With PBEsol, we obtain for Cl6PdRa (R-3m) a volume of 25.3 Å³/atom.
Calculations on MgPd2Sc (Cmmm) with PET-MAD-S 1.6 (machine-learned potential) yield a volume of 17.0 Å³/atom.